Computed values

According to r²SCAN ΔSCF on r²SCAN+rVV10 geometries, a C atom (bonded to 3 H and N; C-N 1.47 Å) of intact adsorbed Sn(NMe2)4 on clean a-InGaZnO₄ slab (coverage 0.86 per nm²) (remark: not checked against measurements; one small patch, and a learned potential made the glass) has a XPS chemical shift of C 1s relative to carbon bonded to 3 H and N in gaseous tetrakis(dimethylamino)tin of 0.70 eV, an initial-state contribution to the C 1s core-level shift relative to C bonded to 3 H and N in gas-phase Sn(NMe2)4 of 1.96 eV and a final-state (screening) part of the C 1s shift (relative to C bonded to 3 H and N in gaseous Sn(NMe2)4) of -1.26 eV.

At the rev-vdW-DF2 level, Ge_Al in CoAl(110) (Al/Co-terminated, site depth 4.1 Å) (remark: this method missed its lab check on pure metals) shows a formation energy of substitutional Ge on the Al site (referenced to the elemental solids) of 0.82 eV.